rigid-ion Morse (force field) gives TiZrO4 (R-3m, No. 166) (9 GPa) a volume of 10.2 Å³ per atom.
DFT-PBE predicts that PrHg2 (P6/mmm, No. 191) (+1.2% shear, axes [1-100] and [0001]) (remark: not the ground state) has a mean distance to the nearest neighbour of 3.104 Å, a shortest distance from Pr to its first shell of neighbours of 3.376 Å and a longest distance from Pr to its first shell of neighbours of 3.432 Å.
DFT (LDA) predicts that hafnium monoboride (Fm-3m, No. 225) (lattice fixed to that of HfC) has a density of states within about 0.2 eV of the Fermi level of 0.491 states/eV per atom and a mean Fermi velocity of 7.288 10⁵ m/s.
DFT (r2SCAN) predicts that SnGe3O8 (P2, No. 3) (remark: doubtful) has a hole mass (harmonic mean over directions) of 2.119 m_e.